Crystal	Symmetry	Method	Formation energy [eV/atom]
Ba2Au4Ge3Bi	P-4m2	r²SCAN	-0.52